{"compound": "β-Si3N4(0001) functionalized with NH2 at 6.0/nm² and NH at 6.0/nm²", "system": "band of the symmetric N-H stretch of weakly hydrogen-bonded NH2 bonded to Si (5 modes per cell) at the reacting site before the step Ru(dmbd)(CO)3 → Ru(dmbd)(CO)2* + CO (dmbd = 2,3-dimethylbutadiene), lateral cell size 1.5 nm²", "method": "rev-vdW-DF2", "remark": "not checked against measurements", "infrared intensity (per cell, field normal to the surface) [km/mol]": 0.2}
{"compound": "Si(100)-(2×1) with the dangling bond of each dimer atom saturated by H", "system": "band of the C-C stretch of CH3 bonded to C (mixed with the rock of CH3 bonded to C; the higher in wavenumber of 2 such; one mode per cell) at the reacting site after the step Si-H* + Hf(NEtMe)4 → Si-NEtMe* + HfH(NEtMe)3, lateral cell size 1.2 nm²", "method": "PBEsol", "remark": "not checked against measurements; the product may have lower forms; rough, from few k-points", "infrared intensity (per cell, summed over both in-plane directions) [km/mol]": 1.1}
{"compound": "α-cristobalite SiO2(101) surface with 4.9 single silanol groups per nm²", "system": "band of the bend of OH bonded to Al and Si (one mode per cell) at the reacting site after the step Al-O-H* + Hf(NMe2)4 → Al-O-Hf(NMe2)3* + HNMe2 (earlier: AlMe3 monomer binds at O-H and loses Me as CH4, then H2O replaces the grafted group's Me with OH, releasing CH4 (twice)), lateral cell size 1.6 nm²", "method": "r2SCAN+rVV10", "remark": "not checked against measurements; the product may have lower forms", "infrared intensity (per cell, field normal to the surface) [km/mol]": 46}
{"compound": "bare Ru(0001)", "system": "band of the bend of CH bonded to two C and Co (the 5th highest in wavenumber of 6 such; 2 modes per cell) at the reacting site after the step CoCp(CO)2 → Co(C5H5)(CO)* + CO*, 1.0 nm² cell", "method": "PBEsol", "remark": "not checked against measurements; the product may have lower forms", "infrared intensity (per cell, field normal to the surface) [km/mol]": 0.2}